DFT results

With r2SCAN+rVV10, we obtain for a surface Cu atom (bonded to 9 Cu, and to C of the adsorbate; 0.1 Å above the adsorbate-free surface's top heavy atom; one of 2 alike) beside intact adsorbed CF2 on clean Cu(111) surface (surface concentration Γ = 1.14 nm⁻²) a shortest Cu–Cu bond of 2.50 angstrom, a max. Cu-Cu bond distance of 2.58 angstrom and an interatomic distance of the Cu-C bond (substrate to adsorbate) of 1.99 angstrom.